Calculated properties

bare NiAl(110), N atom (bonded to 2 C and Zr, and to Al of the surface; one of 2 alike) of intact adsorbed Zr(NMe2)4, coverage 1.08 per nm²
functional: r2SCAN ΔSCF on r2SCAN+rVV10 geometries
remark: not checked against measurements
shift in nitrogen 1s binding energy from that of nitrogen bonded to 2 C and Zr in gaseous tetrakis(dimethylamino)zirconium, after addition of the adsorbate-free surface's work function: 0.07 eV
initial-state part of the N 1s shift (relative to N bonded to 2 C and Zr in gaseous Zr(NMe2)4, after adding the adsorbate-free surface's work function): 1.87 eV
final-state (screening) part of the N 1s shift (relative to N bonded to 2 C and Zr in gaseous Zr(NMe2)4, after adding the adsorbate-free surface's work function): -1.80 eV

Ru(0001), with a quarter layer of O in hcp hollows (2×2), N atom (bonded to H and 2 C) of intact adsorbed imidazole, coverage 0.99 per nm²
functional: PBEsol ΔSCF on r2SCAN+rVV10 geometries
remark: not checked against measurements; the hole is probably overscreened in this small cell
core-level N 1s binding-energy shift (relative to N bonded to H and 2 C in gaseous imidazole, after adding the adsorbate-free surface's work function): -0.24 eV

a-SiO2 with OH coverage of 4.1 nm⁻², N atom (in C12H33HfN4; bonded to 2 C and Hf; one of 3 alike) of reacted Hf(NEtMe)4 (turned into C12H33HfN4 (with H from the slab, on O)), at a coverage of 0.69/nm²
functional: r2SCAN ΔSCF on r2SCAN+rVV10 geometries
remark: not checked against measurements; one small patch, and a learned potential made the glass; the surface is metastable, as it has a lower form; other products may be lower
N 1s CLS (reference: N bound to 2 C and 1 Hf in gas-phase TEMAHf): -0.66 eV
initial-state N 1s binding energy shift with respect to N bound to 2 C and Hf in gaseous TEMAH: -0.10 eV
final-state term ΔE_final of the N 1s binding-energy shift from N with 2 C and one Hf as nearest neighbours in Hf(NEtMe)4 vapour: -0.56 eV

clean CoSi2(111) surface with Si–Co–Si trilayer termination, N atom (bonded to 2 C and Sn, and to Si of the surface; N-C 1.46 to 1.47 Å, N-Sn 2.46 Å, N-surface Si 1.86 Å; one of 2 alike) of intact adsorbed Sn(NMe2)4, at a coverage of 0.91/nm²
functional: r2SCAN ΔSCF on r2SCAN+rVV10 geometries
remark: not checked against measurements; partly dissociated, with a bond stretched by over 18%; at best metastable, as a reacted form is lower
vacuum-referenced N 1s binding-energy shift (using the adsorbate-free surface work function) relative to N bonded to 2 C and Sn in gaseous Sn(NMe2)4: 0.43 eV
initial-state component of the N 1s chemical shift with respect to nitrogen bonded to 2 C and one Sn in gaseous tetrakis(dimethylamino)tin, after adding the work function of the surface before adsorption: 2.67 eV
final-state (screening) part of the N 1s shift (relative to N bonded to 2 C and Sn in gaseous Sn(NMe2)4, after adding the adsorbate-free surface's work function): -2.24 eV

layer of SiO2 on top of Si3N4, N atom (bonded to 1 H at 1.01 Å and 2 Si at 1.71 to 1.75 Å; 5.1 Å from the defect's centre; 2.9 Å into the amorphous Si3N4 from the interface) at an N vacancy (charge 0; spin moment 1 μB; 5.8 Å into the amorphous Si3N4 from the interface) in a stack
functional: HSE06 ΔSCF
remark: atoms' shifts narrowly missed their lab check; one small model of the interface; the mean of any spin-split line; atoms move off their sites
N 1s core-level shift relative to the same atom in the defect-free structure: 0.12 eV

Mo(110) surface with a 1/2 ML (2×1) oxygen overlayer in threefold sites, N atom (bonded to H and 2 C) of intact adsorbed imidazole, at a coverage of 0.89/nm²
functional: RPBE ΔSCF on r2SCAN+rVV10 geometries
remark: not checked against measurements; at best metastable, as a reacted form is lower
core-level N 1s binding-energy shift (relative to N bonded to H and 2 C in gaseous imidazole, after adding the adsorbate-free surface's work function): -0.54 eV

adsorbate-free Cu(111), N atom (bonded to H, and to 3 Cu of the surface) of intact adsorbed NH, at a coverage of 1.14/nm²
functional: RPBE ΔSCF on r2SCAN+rVV10 geometries
remark: not checked against measurements
ΔBE(N 1s) vs. N bonded to 3 H in gas-phase NH3, after adding the work function Φ of the adsorbate-free surface: -4.45 eV

a-Al2O3 with OH coverage of 7.2 nm⁻², N atom (bonded to H, and to O and 2 Al of the surface) of intact adsorbed NH, at a coverage of 0.90/nm²
functional: r2SCAN ΔSCF on r2SCAN+rVV10 geometries
remark: not checked against measurements; one small patch, and a learned potential made the glass; the surface is metastable, as it has a lower form; at best metastable, as a reacted form is lower; a bond of the surface opens
shift in N 1s core ionisation energy relative to nitrogen attached to 3 H in NH3 gas: -0.85 eV
initial-state N 1s chemical shift referenced to N bonded to 3 H atoms in the free NH3 molecule: 1.53 eV
screening contribution to the N 1s binding energy shift with respect to N bound to 3 H atoms in gaseous NH3: -2.38 eV

O-covered Ir(111) (0.25 ML, fcc sites, 2×2), N atom (in H4NSi3; bonded to 3 Si, and to Ir of the surface) of reacted trisilylamine (split into H4NSi3 (on Ir and O) and 5 × H (on Ir)), at a coverage of 0.98/nm²
functional: r2SCAN ΔSCF on r2SCAN+rVV10 geometries
remark: not checked against measurements; other products may be lower
ΔBE(N 1s) vs. N bonded to 3 Si in gas-phase SiH3(NSi2H6), after adding the work function Φ of the adsorbate-free surface: -0.80 eV
initial-state (IS) shift of the N 1s core-electron binding energy from that of N attached to 3 Si in gaseous SiH3(NSi2H6), corrected by adding the adsorbate-free surface's work function: 2.19 eV
core-hole screening part of ΔE_B(N 1s) relative to N coordinated by 3 Si in SiH3(NSi2H6)(g), with the adsorbate-free work function Φ added: -2.99 eV

β-Si3N4 in P63/m, C on Si's site next to interstitial H, charge -1, atom: N with 1 C at 1.54 Å and 2 Si at 1.75 to 1.76 Å, 1.5 Å from the defect
functional: r2SCAN ΔSCF
remark: such values missed their lab check
N 1s core-level shift relative to the same site in the perfect crystal: -0.18 eV
N 1s core-level binding energy shift relative to the average over N sites in the perfect crystal: -0.08 eV
N 1s BE shift due to initial-state effects, relative to the same lattice site in the pristine bulk: 0.00 eV
final-state term of the N 1s CLS (referenced to the equivalent site in the defect-free bulk): -0.18 eV

Si0.5Ge0.5(100)-(2×1), with one H on each dimer atom, N atom (in F2N; bonded to 2 F, and to Ge of the surface) of reacted NF3 (split into F2N (on Ge) and F (on Si)), coverage 0.82 per nm²
functional: PBEsol ΔSCF on r2SCAN+rVV10 geometries
remark: not checked against measurements; one random arrangement of the alloy; other products may be lower; less sure, as electrons probably drifted into a level that the hole pulls down
shift in N 1s core ionisation energy relative to nitrogen attached to 3 F in NF3 gas: -7.70 eV

polar-oriented Al0.25Ga0.75N with Si3N4 overlayers, N atom (bonded to 3 Si at 1.73 to 1.86 Å; 3.0 Å from the defect's centre; 3.9 Å into the amorphous Si3N4 from the interface at the N face (000-1) of Al0.25Ga0.75N) at an N vacancy (charge +3; 1.8 Å into the amorphous Si3N4 from the interface at the N face (000-1) of Al0.25Ga0.75N) in a stack
functional: PBEsol ΔSCF on HSE06 geometries
remark: atoms' shifts narrowly missed their lab check; one small model of the interface
N 1s core-level shift relative to the same atom in the defect-free structure: 1.26 eV
initial-state N 1s binding energy shift relative to the same atom in the defect-free structure: 1.20 eV
N 1s ΔBE, final-state part (with defect minus without, same atom): 0.06 eV

monoclinic HfO2, N(i)-N(i) pair, charge -2, on the O site with 3 Hf at 2.04 to 2.14 Å, atom: N with 1 N at 1.24 Å and 4 Hf at 2.30 to 2.43 Å, part of the defect
functional: r2SCAN ΔSCF
remark: such values missed their lab check
ΔE_B(N 1s) relative to N_O (q = -1): 2.67 eV
initial-state term of ΔE_B(N 1s) (reference: N on the O site, defect charge -1): 2.65 eV
core-hole screening contribution to the N 1s binding-energy shift with respect to substitutional N_O with charge -1: 0.02 eV

wurtzite GaN in P63mc, No. 186, Ga(i)-B(Ga) pair, charge +1, atom: N with 1 B at 1.27 Å and 3 Ga at 2.05 to 2.08 Å, 1.3 Å from the defect
functional: r2SCAN ΔSCF
remark: such values missed their lab check
ΔBE(N 1s) vs. defect-free bulk: 1.52 eV
N 1s initial-state CLS vs. defect-free bulk: 1.07 eV
final-state term of the N 1s CLS (referenced to the defect-free bulk): 0.45 eV

2H-AlN, V(N)-Ga(Al) pair, charge -1, atom: N with 3 Al at 1.86 to 1.87 Å and 1 Ga at 2.04 Å, 2.0 Å from the defect
functional: HSE06 ΔSCF on r2SCAN geometries
remark: such values missed their lab check
ΔBE(N 1s) vs. defect-free bulk: -0.85 eV

rutile GeO2 in P42/mnm, No. 136, N(O)-N(O) pair, charge +2, atom: N with 1 N at 1.24 Å and 1 Ge at 1.82 Å, part of the defect
functional: r2SCAN ΔSCF
remark: such values missed their lab check; less sure, as charge may have moved towards the hole
ΔE_B(N 1s) relative to N_O (q = -1): 4.86 eV
core-hole screening contribution to the N 1s binding-energy shift with respect to substitutional N_O with charge -1: -0.38 eV